SrCaU<sub>2</sub>O<sub>8</sub> [R-3m, rhombohedral] by r²SCAN → density 7.65 g/cm3, ΔE vs. competing phases 5 meV per atom, E<sub>coh</sub> per atom 6.59 eV atom⁻¹